GeS [F-43m] / optB88-vdW (remark: doubtful: it includes the strain energy of another functional's geometry) / formation energy -0.08 eV per atom [experimental value: GeS (orthorhombic, Pnma): formation enthalpy -69 kJ/mol, or -0.358 eV/atom]
ordered Ta0.125Nb0.875C [Fmm2, orthorhombic] / DFT (PBE) (remark: doubtful: it includes the strain energy of another functional's geometry) / formation energy -0.22 eV per atom
NbSbI [P-6m2, hexagonal] / MACE-MPA-0 (machine-learned potential) (remark: doubtful: it includes the strain energy of another functional's geometry) / formation energy -0.16 eV per atom
ordered In0.5Ga0.25Al0.25Sb [P-4m2, tetragonal] / DFT (PBEsol) (remark: doubtful: it includes the strain energy of another functional's geometry) / formation energy -0.09 eV per atom
ordered Hf0.75Zr0.25Se2 [I-42m, tetragonal] / DFT (PBEsol) / formation energy -1.06 eV per atom
Ba2GdTl10In [Immm, orthorhombic] / PBE+U / formation energy -0.20 eV per atom
Y2Ga2AlN5 [R-3m, rhombohedral] / MACE-MPA-0 (machine-learned potential) / formation energy -0.80 eV per atom
anti-NiAs-type niobium nitride, P63/mmc starting geometry / DFT (PBE) / formation energy -1.14 eV per atom [experimental value: NbN (ε, hexagonal, P63/mmc): formation enthalpy -234 kJ/mol]
ordered In0.75Ga0.25P0.75As0.25 [Amm2, orthorhombic] / DFT (PBE) / formation energy -0.29 eV per atom
TiWAl2 [Cmmm] / DFT-LDA / formation energy -0.22 eV per atom
Hf3C2 [P63/mmc] / DFT-LDA (remark: doubtful: it includes the strain energy of another functional's geometry) / formation energy -0.78 eV per atom
TiMo3N2 [Imm2] / PET-OMat-S (machine-learned potential) / formation energy -0.58 eV per atom
RuIr2NbO8 [Imm2, orthorhombic] / WC (remark: doubtful: it includes the strain energy of another functional's geometry) / formation energy -1.37 eV per atom
SrHfO3 [Pnma] / MACE-MPA-0+D3(BJ) (machine-learned potential) / formation energy -3.65 eV per atom [experimental value: formation enthalpy -426.26 kcal/mol (298 K)]
Ge3STe2 [I4/mmm, tetragonal] / DFT (r2SCAN) / formation energy 0.01 eV per atom
Ag2CuClBr2 [P3m1] / PET-OMAD-S (machine-learned potential) / formation energy -0.31 eV per atom